Calculated properties

According to SCAN+rVV10, ScSeF [C2/m] has a hole mass (harmonic mean over directions) of 0.729 m_e.
According to rVV10, C4H12Cl2PtS2 [P21/c] (at 1 GPa) (remark: doubtful) has a hole mass (harmonic mean over directions) of 9.082 m_e.
At the BEEF-vdW level, powellite (calcium molybdate) (+1.6% biaxial strain in the (100) plane) shows a hole mass (harmonic mean over directions) of 2.460 m_e, an energy relative to the unstrained cell of 2.220 meV/atom and a mean in-plane stress, positive in tension of 1.832 GPa.
According to GGA-PBEsol, Ga4Al2AsSb5 [C2] (+1% biaxial strain in the (001) plane, other dimensions held) (remark: doubtful: the gap is so narrow that the bands may be inverted) has a hole mass (harmonic mean over directions) of 0.057 m_e.
According to BLYP, AgLiCdSiS4 [I-4] has a hole mass (harmonic mean over directions) of 1.211 m_e.
At the rev-vdW-DF2 level, nitrogen [C2/m] (remark: doubtful) shows a hole mass (harmonic mean over directions) of 6.124 m_e.
According to GGA-PBEsol, ordered Cs3Ta0.5Nb0.5Se4 [P-43m] (on the lattice of Cs6TaNbPo8) has a hole mass (harmonic mean over directions) of 1.900 m_e and a median energy of the optical transitions of 5.090 eV.
According to GGA-PBEsol, ordered Na0.8K0.2I [R-3m] has a hole mass (harmonic mean over directions) of 0.859 m_e.
At the GGA-PBEsol level, NaTlO (sodium thallium oxide) [Pmmn] shows a hole mass (harmonic mean over directions) of 0.714 m_e, a shear modulus (Hill average) of 13.20 GPa, a Young's modulus (Hill average) of 34.12 GPa, a Poisson's ratio (Hill average) of 0.292 and a longitudinal speed of sound in a polycrystal of 2.549 km/s.
According to r²SCAN, KSrP (potassium strontium phosphide) [P4/nmm] has a hole mass (harmonic mean over directions) of 0.982 m_e and a median energy of the optical transitions of 3.962 eV.
At the mBJ level, carbon disulfide [P42/mnm] (at 1.5 GPa) (remark: doubtful) shows a hole mass (harmonic mean over directions) of 0.956 m_e.
According to r²SCAN, intermetallic SrTiIrAl [F-43m] has a hole mass (harmonic mean over directions) of 0.521 m_e, an elastic constant C11 of 172.7 GPa, an elastic constant C12 of 85.03 GPa and an elastic constant C44 of -2.02 GPa.
According to r2SCAN+D3(BJ), SrHOF [P63mc] (remark: doubtful) has a hole mass (harmonic mean over directions) of 7.821 m_e.
According to rVV10, C20H17N3O3 [P1] (at 2 GPa) (remark: doubtful) has a hole mass (harmonic mean over directions) of 5.983 m_e.
At the r²SCAN level, Pb3ZrTiSnO9 [Cm] (-1.5% biaxial strain in the (010) plane, other dimensions held) shows a hole mass (harmonic mean over directions) of 0.673 m_e, an energy relative to the unstrained cell of 6.149 meV/atom and a mean in-plane stress, positive in tension of -4.579 GPa.
At the GGA-PBEsol level, ordered RbAl0.5Ga0.5S2 [C2] (remark: doubtful: the cell may not be fully relaxed) shows a hole mass (harmonic mean over directions) of 2.033 m_e.
At the optB88-vdW level, Li2HgSnSSe3 [Cm] shows a hole mass (harmonic mean over directions) of 0.379 m_e.
According to mBJ, Pb3HgSe2Te2 [Amm2] (remark: doubtful) has a hole mass (harmonic mean over directions) of 0.186 m_e.
At the LDA level, Al2SeSCl2 [Pm] (+2.4% uniaxial strain along [010], other dimensions held) (remark: doubtful) shows a hole mass (harmonic mean over directions) of 1.592 m_e.
At the r²SCAN level, In2CN2O2 [P63/mmc] (remark: doubtful) shows a hole mass (harmonic mean over directions) of 1.398 m_e.
According to vdW-DF, Hf3SiO8 [I-42m] has a hole mass (harmonic mean over directions) of 2.362 m_e.
At the r²SCAN level, orthorhombic zinc germanium nitride (+2% uniaxial strain along [001]) shows a hole mass (harmonic mean over directions) of 0.524 m_e, an energy relative to the unstrained cell of 4.690 meV/atom and a uniaxial stress, positive in tension of 6.696 GPa.
According to GGA-PBEsol, KPH [P1] (-3% uniaxial strain along [100]) has a hole mass (harmonic mean over directions) of 1.294 m_e, an energy relative to the unstrained cell of 1.384 meV/atom and a uniaxial stress, positive in tension of -0.213 GPa.
According to r2SCAN+D3(BJ), PNO2F6 [C2/m] (remark: doubtful) has a hole mass (harmonic mean over directions) of 8.954 m_e.